Computed values

zinc blende gallium(III) phosphide, Ni_Ga center / r2SCAN / local magnetic moment on the Ni atom in charge state -2, within its PAW sphere: 0.61 μ_B